DFT results

rhombohedral Fe3Ni2 in R-3m
functional: DFT (PBEsol)
energy of formation: 0.1 eV per atom